VHg [R-3m] was studied in vdW-DF-cx (remark: not the ground state), where its magnetic moment per atom equals 0.29 μB/atom.

Within PBEsol, RhPt5 [P4/mmm] (+1.5% biaxial strain in the (001) plane) is found to have a density of electronic states g(E) within roughly 0.2 eV on either side of the Fermi level of 1.796 states/eV per atom, an E(ε) − E(0) of 6.102 meV atom⁻¹ and an average in-plane normal stress (+ tensile, − compressive) of 4.206 GPa.

β-O [R-3m] (+1% biaxial strain in the (0001) plane) was studied in r2SCAN+D3(BJ) (remark: doubtful: two programs disagree under rVV10), where its hole eff. mass (directional harmonic avg.) equals 4.815 m₀.

Within SG4, ZnCd2Mg3Se6 [No. 156] is found to have an average electron effective mass of 0.13 m₀.

Within r²SCAN, BiAg2SbO4 [No. 5] (remark: doubtful: two programs disagree under PBEsol) is found to have a hole eff. mass (directional harmonic avg.) of 1.878 m₀.

Gd2Ba3Se6 [No. 139] was studied in HSE06, where its magnetic moment per atom equals 1.27 μB/atom.

Within r2SCAN+D3(BJ)-ATM, Sc4CSeS2 [F222] is found to have a calculated energy gap of 0.00 eV.

NbScSr2O6 [No. 87] (on the lattice of Sr2FeNbO6) was studied in G0W0+BSE, where its binding energy of the lowest Q = 0 exciton equals 0.757 eV and its index of refraction at 589 nm (excitons included) equals 2.150.

Sr4Li4As3P [No. 6] (at 3 GPa) was studied in r²SCAN, where its hole eff. mass (directional harmonic avg.) equals 0.354 m₀.

Within PET-OMat-S (machine-learned potential), CoMoSi [No. 62] is found to have an atomic volume of 12.6 Å³ per atom.

Within PET-OMat-S (machine-learned potential), Y2C3 (yttrium sesquicarbide) [No. 220] (+1.6% uniaxial strain along [001]) is found to have an atomic volume of 14.1 Å³ per atom.

Within r²SCAN, Ni2NpGe2 [No. 123] (+1% uniaxial strain along [001]) is found to have an atomic volume of 16.2 Å³ per atom.

Within HSE06, Ni3BaSi [No. 129] (on the lattice of BaAu3Si) is found to have a magnetic moment per atom of 0.40 μB/atom.

Within PBEsol, NaUO3 (sodium uranate(V)) [No. 221] is found to have a lattice parameter a of 4.254 Å, a density of 6.663 g cm⁻³ and a mean NN distance of 2.303 Å. Experiment gives NaUO3 (orthorhombic CaTiO3 type, Pnma) a density of 7.2 g/cm³ (X-ray density, X-ray powder diffraction).

Within mBEEF, CuAu6Fe2 [No. 12] is found to have a density of electronic states g(E) within roughly 0.2 eV on either side of the Fermi level of 0.613 states/eV per atom, a near-EF spin polarization of -59.06 % and a maximum spin magnetic moment on a single atom of 3.291 Bohr magnetons.

MoWNbTe6 [No. 156] was studied in rVV10 (remark: without LO-TO splitting), where its maximum zone-center phonon frequency (no LO-TO splitting) equals 260 cm⁻¹.